| Crystal | Symmetry | Case | Functional | Result | lab value |
|---|---|---|---|---|---|
| fcc Rh | - | - | DFT-PBE | cell length a 3.829 angstrom; density ρ 12.17 g/cc; mean nearest-neighbour (NN) spacing 2.708 angstrom | a = 3.82 Å (fcc), density = 12.5 g/cm³ (fcc, 298 K) |
| SrTiO₃ (strontium titanium oxide) | No. 99 | - | DFT-PBEsol | cell length a 3.893 angstrom; unit-cell parameter c 3.906 angstrom; density ρ 5.146 g/cc; mean nearest-neighbour (NN) spacing 2.079 angstrom; shortest bond length from Sr to its first coordination sphere 2.716 angstrom; d_max from Sr to its first coordination shell 2.799 angstrom | SrTiO3 (Pm-3m): density = 5.13 g/cm³ (synthetic) |
| ordered PbS₀.₅Se₀.₅ | No. 166 | - | DFT-PBE | cell length a 4.316 angstrom; unit-cell parameter c 21.15 angstrom; density ρ 7.674 g/cc; mean nearest-neighbour (NN) spacing 3.033 angstrom | - |
| MgAl2 | I4/mmm | at 4 GPa | DFT-PBEsol | cell length a 2.832 angstrom; unit-cell parameter c 12.69 angstrom; density ρ 2.555 g/cc; mean nearest-neighbour (NN) spacing 2.832 angstrom; mean bond length between the Mg site and its 12 nearest neighbours 2.910 angstrom | - |
| CdHgCl₂Br₂ | No. 11 | +1.6% uniaxial deformation along [010] | PBE+D3(BJ) | cell length a 6.784 angstrom; b 4.034 angstrom; unit-cell parameter c 12.45 angstrom; density ρ 5.396 g/cc; mean nearest-neighbour (NN) spacing 2.663 angstrom; shortest bond length from Cd to its first coordination sphere 2.648 angstrom | - |
| Er₄NiAs (erbium nickel arsenide) | No. 124 | - | DFT-PBE | cell length a 6.843 angstrom; unit-cell parameter c 6.142 angstrom | - |
| Ti6SiSb | P-6m2 | at 7.5 GPa | DFT-r2SCAN | cell length a 5.658 angstrom; unit-cell parameter c 4.558 angstrom; density ρ 5.744 g/cc; mean nearest-neighbour (NN) spacing 2.787 angstrom; mean bond length between the Si site and its 12 nearest neighbours 2.806 angstrom | - |
| PbTi₂GeO₆ | No. 99 | - | DFT-r2SCAN | cell length a 5.345 angstrom; unit-cell parameter c 4.635 angstrom; density ρ 5.913 g/cc; mean nearest-neighbour (NN) spacing 1.943 angstrom | - |
| ordered In₀.₅Ga₀.₅S | - | ultrathin sheet | DFT-r2SCAN | cell length a 3.727 angstrom; mean nearest-neighbour (NN) spacing 2.435 angstrom; vertical distance between the top and bottom atoms 4.897 angstrom | - |
| alpha-Ga2O3 | R-3c | - | DFT-PBEsol | cell length a 5.006 angstrom; unit-cell parameter c 13.46 angstrom; density ρ 6.394 g/cc; mean nearest-neighbour (NN) spacing 1.932 angstrom; shortest bond length from O to its first coordination sphere 1.932 angstrom; d_max from O to its first coordination shell 2.081 angstrom | a = 4.982, c = 13.439 Å (corundum), density = 6.44 g/cm³ (alpha) |
| Na₂Ni₂Si₂O₇ | No. 40 | - | PBE+U | cell length a 13.65 angstrom; b 9.472 angstrom; unit-cell parameter c 5.136 angstrom | - |
| V₂CrB (vanadium chromium boride) | No. 62 | - | DFT-PBE | cell length a 5.313 angstrom; b 7.049 angstrom; unit-cell parameter c 4.692 angstrom | - |